First-principles data

- Ba$_{3}$La$_{4}$O$_{9}$ (No. 146): PBEsol m$_{e}$* 0.57 m₀
- AlPOTeSe$_{2}$ (No. 1): r²SCAN (remark: doubtful) m$_{e}$* 1.02 m₀
- SrInS$_{2}$Cl (No. 12): PBEsol m$_{e}$* 0.31 m₀
- MgCd$_{2}$WO$_{6}$ (No. 146): PBEsol (remark: doubtful) m$_{e}$* 0.81 m₀
- CsInBiH (No. 156): r²SCAN+D3(BJ)-ATM (remark: doubtful: the gap is so narrow that the bands may be inverted) m$_{e}$* 0.03 m₀
- CaSiF6 (Fm-3m): vdW-DF-cx m$_{e}$* 0.57 m₀
- GaAl$_{4}$N$_{5}$ (No. 44): r²SCAN (remark: doubtful) m$_{e}$* 0.38 m₀
- InGaS$_{2}$ (No. 160): r²SCAN+D3(BJ) m$_{e}$* 0.20 m₀
- Sr$_{4}$Zn$_{2}$SbAsBi$_{2}$ (No. 8): r²SCAN m$_{e}$* 0.56 m₀
- BaSr$_{3}$S$_{4}$ (No. 123): M11-L m$_{e}$* 0.51 m₀
- Sc$_{3}$In$_{3}$AlGaN$_{8}$ (No. 10): MS-PBEl m$_{e}$* 0.24 m₀
- Cs$_{2}$KBr$_{3}$ (No. 164): PBEsol m$_{e}$* 0.37 m₀
- Rb2SeSO5 (P1): PBEsol (remark: doubtful: two programs disagree under PBEsol) m$_{e}$* 4.73 m₀
- Pd$_{2}$Sn$_{2}$SeS$_{5}$ (No. 8): r²SCAN+rVV10 m$_{e}$* 0.38 m₀
- Hf$_{2}$Pt$_{2}$AlSb (No. 122): mTASK m$_{e}$* 0.71 m₀
- NaLiZnSe2 (P3m1): r²SCAN m$_{e}$* 0.17 m₀
- Ca$_{2}$MgSe$_{3}$ (No. 71): rev-vdW-DF2 (remark: doubtful) m$_{e}$* 0.41 m₀
- Ba$_{3}$As$_{5}$PN$_{8}$O$_{6}$ (No. 1): PBEsol (remark: doubtful: the cell isn't fully relaxed) m$_{e}$* 0.45 m₀
- MgSiAsP (I212121): PBEsol m$_{e}$* 0.34 m₀
- CsCaAt$_{3}$ (No. 194): PBEsol m$_{e}$* 0.23 m₀
- KNbS$_{2}$ (No. 187): r²SCAN (remark: doubtful) m$_{e}$* 0.92 m₀
- Rb2PdCd2Cl8 (C2/m): PBEsol (remark: doubtful) m$_{e}$* 2.85 m₀
- LiCNS (No. 160): rev-vdW-DF2 m$_{e}$* 1.26 m₀
- Y2TiMoO8 (I-4): r²SCAN-L m$_{e}$* 3.10 m₀
- Sr$_{2}$GaBiO$_{6}$ (No. 12): PBEsol m$_{e}$* 0.51 m₀
- CaTl$_{2}$GeSe$_{4}$ (No. 121): PBEsol m$_{e}$* 0.44 m₀
- LiZn$_{2}$AlO$_{4}$ (No. 121): PBEsol m$_{e}$* 0.32 m₀
- MgTiIrGa (No. 216): mTASK m$_{e}$* 1.31 m₀
- Ag$_{3}$SbTe$_{3}$ (No. 161): HSE06 m$_{e}$* 0.32 m₀
- Mg$_{3}$CdS$_{3}$Se (No. 8): r²SCAN m$_{e}$* 0.24 m₀
- In3AlSb2As2 (C2): r²SCAN+SOC m$_{e}$* 0.03 m₀
- BeGePAs (No. 24): PBEsol m$_{e}$* 0.31 m₀